Simulation summary

| Compound | Space group | Functional | Result |
|---|---|---|---|
| orthorhombic Mo1 N4 Sc2 | Pnma, no. 62 | r2SCAN | ΔHf -1.39 eV/atom |
| tetragonal Al1 O4 Sb1 | I41md, no. 109 | r2SCAN | volumetric mass density 5.76 g/cm3; energy above the convex hull of competing phases -108 meV atom⁻¹; atomization energy per atom 5.20 eV/atom |